{"formula": "interstitial H in amorphous In-Hf oxide (In:Hf = 5:1)", "case": "mean over sites", "xc": "HISS", "remark": "a learned potential made the glass; not checked against measurements; leaves out levels buried in the valence band, so may be too shallow; some of its traps are shallow in r2SCAN, and may ionise in a larger cell", "filled Kohn-Sham defect level relative to the conduction band minimum (charge -1, as a hydroxyl beside two trapped electrons) [eV]": -1.38}